With optB86b-vdW, we obtain for a SnSSe/PtSe2 van der Waals bilayer in AbC BcA stacking, upper SnSSe layer with Se facing PtSe2, S facing vacuum and Sn in between (atomic planes listed from the bottom, A/B/C for anions, layers strained to share one in-plane unit cell) (remark: not checked against measurements; sensitive to the choice of valence shells) a ΔE_stack vs. AbC AbC of -3.66 meV per unit cell and a van der Waals gap (distance between facing atomic planes) of 2.906 Å.
With HISS, we obtain for an O vacancy near the interface of orthorhombic Hf0.5Zr0.5O2(100) on amorphous SiO2 (1.8 Å into the orthorhombic Hf0.5Zr0.5O2 from interface 1, total charge +2, reaction: H in the O vacancy + H on a nearby anion → the vacancy + H2) (remark: one path at one site in one model; may include a change elsewhere in the stack; the reactants have a lower arrangement; not checked against measurements) an energy barrier from the initial state to the transition state of 0.40 eV.
With r2SCAN on r2SCAN+rVV10 geometries, we obtain for a surface O atom (bonded to Ti, and to Ti of the adsorbate; 0.4 Å above the adsorbate-free surface's top heavy atom) beside the adsorbed product of the step O-TiCl3* + H2O → O-TiCl2(OH)* + HCl (earlier: TiCl4 binds at O-H and loses Cl as HCl) on hydroxylated (001) surface of anatase TiO2 with 4.7 terminal OH groups per nm² (at a coverage of 0.78/nm²) (remark: the real surface's full reconstruction is left out; the product may have lower forms) a ground-state q_Bader(O) of -1.06 e and a Bader atomic charge q(O) in the core-hole final state, hole charge counted of -0.69 e.
With rev-vdW-DF2, we obtain for the band of the symmetric Ti-F stretch of F bonded to three Ti (mixed with the motion of the slab's own bonds; the lower in wavenumber of 2 such; 11 modes per cell) on TiN(111), with a full layer of F in the places of the next N (0.9 nm² cell) (remark: an idealized termination) an average bond length for the stretching mode of 2.140 Å.
Calculations on a surface Zr atom (bonded to 6 O; 1.8 Å below the adsorbate-free surface's top heavy atom) beside intact adsorbed Ta(NMe2)5 on hydroxylated m-ZrO2(-111) slab with 4.5 bridge-bonded OH per nm² of surface (at a coverage of 0.75/nm²) with HSE06 ΔSCF on r2SCAN+rVV10 geometries (remark: its lab check passed, but had no case like this; its calibration, in a metal, may not carry over; at best metastable, as a reacted form is lower; a bond of the surface opens; less sure, as electrons probably drifted into a level that the hole pulls down; less sure for a transition metal in a compound) yield a Zr 3d5/2 BE (vs. E_vac of the adsorbate-free surface, one-point calibration to experiment) of 186.17 eV.
With r2SCAN+rVV10, we obtain for stannic sulfide (SnS2) [P-3m1, no. 164] (1T, (0001)[-1100] shear deformation, relaxed-stress conditions for all other components) (remark: the indices depend on the axes' setting, which may be turned 180° about c from the usual one) a true stress in shear at 14% strain of 0.92 GPa and a true stress in shear at 17.5% strain of 0.79 GPa.
With HSE06-D3(BJ)//r2SCAN+rVV10, we obtain for the etch step (*N)SiF3 + HF(g) + H2O(g) → *NH + H2O(g) + SiF4(g) (HF breaking the last Si-N back bond, with H2O as the proton's relay; once the site has reacted with 2 HF) on amorphous Si3N4 with 4.3 NH2 and 4.3 NH per nm² (at the Si that starts bonded to F at 1.57, F at 1.58, F at 1.59 and N at 1.68 Å, whose 1.68 Å bond breaks, 1.16 nm² cell) (remark: its edge-sharing tetrahedra may be unusually reactive; one patch of a glass that a learned potential made; one site of one small amorphous model; the reference surface relaxed to a lower form; the surface is metastable, as it has a lower form) a calculated HOMO–LUMO gap of the thin slab after the step (including surface states, any gaseous product removed) of 4.64 eV, a slab HOMO energy vs. vacuum after reaction, with any gas-phase product removed of -5.45 eV and a vacuum-aligned lowest unoccupied level of the product slab, free of gaseous products of -0.80 eV.
With r2SCAN+rVV10, we obtain for a shorted capacitor of polar (Pca21) Hf0.5Zr0.5O2 (001) on Ti-ended TiN(111) and under Mo(110) (8 cation planes thick, ordered alloy, rock-salt TiN and bcc Mo strained to fit the film, abrupt single-domain model, polarization counted from cubic fluorite) (remark: not checked against measurements) a lower principal strain of the bottom electrode to fit the film (positive if tensile) of 1.2 %, a higher principal strain of the bottom electrode to fit the film (positive if tensile) of 1.4 %, a lower principal strain of the top electrode to fit the film (positive if tensile) of 0.7 % and a higher principal strain of the top electrode to fit the film (positive if tensile) of 2.6 %.
With rev-vdW-DF2, we obtain for the reaction Ru(CH2CHCHCH2)(PhEt)* → Ru(CH2CHCHCH2)* + PhEt* on Ru(0001) precovered with 5.0 O per nm² (1.59 nm² cell, PhEt: ethylbenzene) a ruthenium-carbon distance in the activated complex (bond being broken) of 2.55 Å, a magnitude of the imaginary frequency at the transition state in the rigid-slab approximation of 36 1/cm, a net adsorbate charge at the transition state from Bader analysis of -0.13 e and a ZPVE correction to the forward barrier height of 0.02 eV.
Calculations on substitutional W in diamond-cubic germanium (at the measured lattice, charge 0, spin 1, about Td symmetry, nucleus: Ge with 3 Ge at 2.45 Å and 1 W at 2.48 Å, 2.48 Å from the atom with the most spin, mean of 4 alike) with DD-PBE0 on HSE06 geometries (remark: the isotropic part lacks core polarization) yield an a_iso(⁷³Ge) of 12.8 MHz and an anisotropic ⁷³Ge hyperfine coupling constant b (A∥ = a + 2b) of 0.50 MHz.
Calculations on a single Cu atom adsorbed at the B step edge (triangular microfacet) of Mg(0001) with transition-state theory on PBEsol with r2SCAN+rVV10's prefactor (remark: the same calculation in r2SCAN+rVV10 missed its lab check on barriers; the adatom is metastable, as it's lower once it enters or rearranges the surface; the prefactor is assumed, and may be tenfold off; only a scale, as the barrier is under 3 kT) yield a single-path rate of adatom descent at the step via atomic exchange at 25 °C of 2e+12 s⁻¹, a single-path rate of adatom descent at the step via atomic exchange at 100 °C of 2e+12 s⁻¹, a single-path rate of adatom descent at the step via atomic exchange at 250 °C of 2.1e+12 s⁻¹ and a single-path rate of adatom descent at the step via atomic exchange at 400 °C of 2.1e+12 s⁻¹.
Calculations on a surface O atom (bonded to Al, and to Hf of the adsorbate; level with the adsorbate-free surface's top heavy atom) beside the adsorbed product of the step O-H* + Hf(NEtMe)4 → O-Hf(NEtMe)3* + HNEtMe on hydroxyl-covered α-Al2O3(0001) bearing 5.1 bridging and 5.1 terminal OH per nm² (at a coverage of 0.73/nm²) with HSE06 ΔSCF on r2SCAN+rVV10 geometries (remark: its lab check passed, but had no case like this; the product may have lower forms) yield an O 1s BE (vs. E_vac of the adsorbate-free surface, one-point calibration to experiment) of 534.94 eV and an O 1s CLS relative to the substrate component of -1.54 eV.
Calculations on (V_O + F) near the interface of amorphous SiO2 with overlying monoclinic HfO2(001) (distance from interface 1 into the amorphous SiO2: 0.6 Å) with TASK (remark: one site in one model; shallow levels aren't counted; includes a wider rearrangement of the stack; its depth differs with its charge) yield a most stable charge state for E_F at the valence band maximum of monoclinic HfO2 of 1 e and a lowest-energy charge state with E_F at the CBM of monoclinic HfO2 of -1 e.
With rev-vdW-DF2, we obtain for Ir(EtCp)(chd) adsorbed on Ir(211) precovered with 7.7 O per nm² (1.82 nm² cell, chd: 1,3-cyclohexadiene) (remark: an adsorbate's ring lies on the surface, and has nearly left its metal) a sum of net atomic Bader charges over the adsorbate of 0.37 e.
With optB88-vdW//rev-vdW-DF2, we obtain for the reaction Al(CH3CH(CH2)CH3)3* → Al(CH3CH(CH2)CH3)2* + CH3CH(CH2)CH3* on Al/Ni-terminated NiAl(110) precovered with 1.2 iPr-amd per nm² (1.64 nm² cell, iPr-amd: N,N'-diisopropylacetamidinate) (remark: the same calculation in rev-vdW-DF2 missed its lab check on clean surfaces' barriers; getting through the layer probably has a higher barrier; it binds differently on the clean surface) a transition-state destabilisation relative to the clean surface, both energies referenced to the gas (positive = less stable) of 0.63 eV.
With DD-r2SCAN, we obtain for Al on Si's site next to Be on Si's site in 4H-SiC [P63mc] (in its lowest form at each charge) (remark: the spin is unsure; not checked against measurements) a lowest diagonal component of the elastic dipole tensor in its principal axes, for charge state -1 and a Fermi level at the valence band edge (positive if it swells the crystal) of -1.9 eV, a median eigenvalue of P_ij for q = -1 and E_F = E_v (positive = lattice expansion) of 5.0 eV and a largest principal value of the elastic dipole tensor in charge state -1 with the Fermi level at the VBM (positive for lattice expansion) of 12.4 eV.